DFT-r2SCAN run on TiSi2 (Fddd), free-standing (001) nanofilm (thickness 0.64 nm), a < b < c, 3 atomic layers thick, ordered Cl adlayer on the top surface at 5.1 atoms/nm² (remark: this method missed its lab check on elements' work functions) finished: electron work function W, mean of the top and bottom sides = 4.78 eV
rev-vdW-DF2//r²SCAN+rVV10 run on pristine RuAl(110) surface, 1.00 nm² slab cell (remark: r2SCAN+rVV10's magnetism here may be an artefact) finished: electronic work function = 4.93 eV
rev-vdW-DF2 run on atomic F adsorbed on Ni-terminated δ-Ni2Si(100) (axes b < a < c), slab cell with a surface area of 1.05 nm² (remark: the surface itself rearranges; at best metastable in rev-vdW-DF2; may be far too high, as forms that rebuild the surface were set aside) finished: φ (coverage 13.4 nm⁻²) = 6.67 eV, mean atoms-in-molecules (Bader) net charge per adsorbate at 13.4 per square nanometre = -0.82 e
rev-vdW-DF2 run on CHC-covered Ni/Si-terminated NiSi(111), slab cell with a surface area of 1.16 nm² (remark: the surface itself rearranges) finished: φ (coverage 2.6 nm⁻²) = 4.60 eV, mean atoms-in-molecules (Bader) net charge per adsorbate at 2.6 per square nanometre = -2.30 e, φ (coverage 4.3 nm⁻²) = 4.29 eV, mean atoms-in-molecules (Bader) net charge per adsorbate at 4.3 per square nanometre = -2.27 e, φ (coverage 5.2 nm⁻²) = 4.13 eV, mean atoms-in-molecules (Bader) net charge per adsorbate at 5.2 per square nanometre = -2.16 e